Formula; Case; Functional; Remark; Result
a free-standing (010) film of 6 cation layers cut from monoclinic (P21/c) HfO2; with 2 HCl taken up on each face per 26 Å² cell; r2SCAN+rVV10; not checked against measurements; "surface energy (mean of both faces, relative to the crystal and free HCl at 0 K) -0.10 J/m²; energy relative to the bulk monoclinic (P21/c) phase and free HCl at 0 K -26.1 meV per cation; energy change from the bare film (per HCl taken up, negative if favorable) -1.555 eV"
a free-standing (211) film of 4 cation layers cut from antipolar orthorhombic (Pbca) ZrO2; indexed on a 10.1 × 5.3 × 5.1 Å cell, bare; r2SCAN on r2SCAN+rVV10 geometries; not checked against measurements; "surface energy (mean of both faces) 1.24 J/m²; energy relative to the bulk monoclinic (P21/c) phase 481.3 meV per cation; energy of the crystal that it was cut from relative to the bulk monoclinic (P21/c) phase 39.8 meV per cation; magnitude of the difference between its faces' vacuum levels 0.00 eV"
slab model of the monoclinic Hf0.5Zr0.5O2 (101) surface (P21/c, free-standing, 5 cation layers); Hf and Zr in alternate planes, bare; r2SCAN+rVV10; not checked against measurements; "surface energy (mean of both faces) 1.99 J/m²; energy relative to the bulk monoclinic (P21/c) phase 1024.2 meV per cation; magnitude of the difference between its faces' vacuum levels 0.70 eV"
anatase TiO2 (112) (bulk I41/amd, free-standing slab, 6 cation layers); with 4 H2O taken up on each face per 29 Å² cell; one-shot HSE06 on r2SCAN+rVV10 orbitals and geometries; the same calculation in r2SCAN+rVV10 missed its lab check; "surface energy (mean of both faces, relative to the crystal and free H2O at 0 K) -0.68 J/m²; energy change from the bare film (per H2O taken up, negative if favorable) -0.697 eV"